With a mean-field microkinetic model on RPBE//rev-vdW-DF2 (worse than guessing on published processes), we obtain for thermal ALD of RuAl on Al-terminated RuAl(100) from Ru(dmbd)(CO)3, then AlH3(N(CH3)3) (doses: 10 Pa for 2 s then 100 Pa for 10 s, with 5 s purges, dmbd: 2,3-dimethylbutadiene) (remark: this model missed its lab check; growth from the precursor alone may be false; the model has no sink for the precursor's carbon, so any that stays limits growth; some by-products' volatility is assumed; the cycles deposit an excess of the co-reactant's metal; the co-reactant alone keeps depositing its own metal) a net Al GPC at 200 °C of 6.7 atoms/nm², a net Ru GPC at 200 °C of 0.00 atoms/nm², a net Al GPC at 300 °C of 1400 atoms/nm², a net Ru GPC at 300 °C of 0.00 atoms/nm², a net Al GPC at 400 °C of 51000 atoms/nm² and a net Ru GPC at 400 °C of 0.00 atoms/nm². Calculations on thermal ALD of Al3Sc on Al/Sc-terminated Al3Sc(111) from ScI3, then Al(CH3)2Cl, then H2 (doses: 10 Pa for 2 s then 100 Pa for 10 s then 100 Pa for 10 s, with 5 s purges) with a mean-field microkinetic model on optB88-vdW//rev-vdW-DF2 (worse than guessing on published processes) (remark: this model missed its lab check; saturation is unsure, as dense layers rebuild the surface; no growth of Al3Sc, with solid C favoured; that may be false, as this functional puts deposition too far uphill; not yet steady) yield a net Al GPC at 200 °C of 0.00 atoms/nm² and a net Sc GPC at 200 °C of 0.00 atoms/nm². Calculations on thermal ALD of TiAl on Al-terminated γ-TiAl(110) from TiI4, then AlH3(N(CH3)3) (doses: 10 Pa for 2 s then 100 Pa for 10 s, with 5 s purges) with a mean-field microkinetic model on rev-vdW-DF2 (worse than guessing on published processes) (remark: this model missed its lab check; some by-products' volatility is assumed; growth, off the film's composition; the co-reactant alone keeps depositing its own metal) yield a net Al GPC at 200 °C of 3.0 atoms/nm² and a net Ti GPC at 200 °C of 1.0 atoms/nm². With a mean-field microkinetic model on r2SCAN+rVV10//rev-vdW-DF2 (worse than guessing on published processes), we obtain for thermal ALD of NiAl on Al/Ni-terminated NiAl(110) from Ni(EtCp)2, then AlCl3, then H2 (doses: 10 Pa for 2 s then 100 Pa for 10 s then 100 Pa for 10 s, with 5 s purges) (remark: this model missed its lab check; growth from the precursor alone may be false; the model has no sink for the precursor's carbon, so any that stays limits growth; self-limited growth) a net Al GPC at 300 °C of 0.21 atoms/nm² and a net Ni GPC at 300 °C of 0.21 atoms/nm². With a mean-field microkinetic model on rev-vdW-DF2 (worse than guessing on published processes), we obtain for CoAl thermal ALD on Al/Co-terminated CoAl(110) using Co(CO)$_{3}$(NO) followed by AlH$_{3}$(N(CH$_{3}$)$_{3}$) (doses: 10 Pa for 2 s then 100 Pa for 10 s, with 5 s purges) (remark: this model missed its lab check; growth from the precursor alone may be false; the model has no sink for the precursor's carbon, so any that stays limits growth; saturation is unsure, as dense layers rebuild the surface; no growth of CoAl, with solid AlN favoured; that may be false, as this functional puts deposition too far uphill; the co-reactant alone keeps depositing its own metal) a net Al GPC at 100 °C of 0.00 atoms/nm² and a net Co GPC at 100 °C of 0.00 atoms/nm². Calculations on thermal ALD of CuAl2 on Al-terminated θ-CuAl2(001) from [Cu(Me-amd)]2, then Al(CH3CH(CH2)CH3)3 (doses: 10 Pa for 2 s then 100 Pa for 10 s, with 5 s purges, Me-amd: N,N'-dimethylacetamidinate) with a mean-field microkinetic model on rev-vdW-DF2 (worse than guessing on published processes) (remark: this model missed its lab check; growth from the precursor alone may be false; the precursor already loosens a ligand as it lands; the model has no sink for the precursor's carbon, so any that stays limits growth; saturation is unsure, as dense layers rebuild the surface; no growth of CuAl2, with solid AlN favoured; that may be false, as this functional puts deposition too far uphill; the co-reactant alone keeps depositing its own metal) yield a net Al GPC at 100 °C of 0.00 atoms/nm² and a net Cu GPC at 100 °C of 0.00 atoms/nm². With a mean-field microkinetic model on rev-vdW-DF2 (worse than guessing on published processes), we obtain for thermal atomic layer deposition of RhAl from RhF$_{6}$, followed by Al(CH$_{3}$)$_{2}$Cl and then H$_{2}$, on the mixed Al/Rh-terminated RhAl(110) surface (doses: 10 Pa for 2 s then 100 Pa for 10 s then 100 Pa for 10 s, with 5 s purges) (remark: this model missed its lab check; saturation is unsure, as dense layers rebuild the surface; by-products leave only because the model's crowding weakens their binding; self-limited growth; the outcome rests on a by-product's vapour pressure, which is very unsure) a net Al GPC at 400 °C of 5.0 atoms/nm² and a net Rh GPC at 400 °C of 4.7 atoms/nm². With a mean-field microkinetic model on rev-vdW-DF2 (worse than guessing on published processes), we obtain for thermal ALD of IrAl on Al/Ir-terminated IrAl(110) from IrCl(CO)3, then Al(C2H5)3 (doses: 10 Pa for 2 s then 100 Pa for 10 s, with 5 s purges) (remark: this model missed its lab check; growth from the precursor alone may be false; the model has no sink for the precursor's carbon, so any that stays limits growth; saturation is unsure, as dense layers rebuild the surface; self-limited growth, with solid C favoured; not yet steady) a net Al GPC at 100 °C of 0.13 atoms/nm² and a net Ir GPC at 100 °C of 0.16 atoms/nm². Calculations on thermal ALD of Al3Ti on Al-terminated Al3Ti(110) from Ti(CH3CH(CH3)O)4, then Al(N(CH3)2)3, then H2 (doses: 10 Pa for 2 s then 100 Pa for 10 s then 100 Pa for 10 s, with 5 s purges) with a mean-field microkinetic model on r2SCAN+rVV10//rev-vdW-DF2 (worse than guessing on published processes) (remark: this model missed its lab check; the model has no sink for the precursor's carbon, so any that stays limits growth; saturation is unsure, as dense layers rebuild the surface; no growth of Al3Ti, with solid AlN favoured; that may be false, as this functional puts deposition too far uphill; not yet steady) yield a net Al GPC at 400 °C of 0.20 atoms/nm² and a net Ti GPC at 400 °C of 0.00 atoms/nm². With a mean-field microkinetic model on r2SCAN+rVV10//rev-vdW-DF2 (worse than guessing on published processes), we obtain for thermal ABC-type ALD of Al$_{3}$Ta (A = TaF$_{5}$, B = AlI$_{3}$, C = H$_{2}$) on Al-terminated Al$_{3}$Ta(110) (doses: 10 Pa for 2 s then 100 Pa for 10 s then 100 Pa for 10 s, with 5 s purges) (remark: this model missed its lab check; self-limited growth, off the film's composition) a net Al GPC at 400 °C of 0.024 atoms/nm² and a net Ta GPC at 400 °C of 1.5 atoms/nm².